- C$_{2}$Ge$_{2}$Nb$_{3}$Sn in Pmm2: DFT-PBEsol (remark: without LO-TO splitting) highest Γ-point phonon frequency 694 cm^-1